Simulation summary

Within DFT-r2SCAN, O diffusion along the coincidence interface of Rh(111) with N-terminated wurtzite AlN(000-1) (4:3 heterointerface supercell, azimuthal angle 30°, misfit strain of -0.1% and -0.1% accommodated in AlN) (remark: this method missed its lab check; an idealized interface; metastable, as the host can rebuild around the defect) is found to have an energy of the O interstitial relative to the lowest-energy O configuration there of 0.73 eV.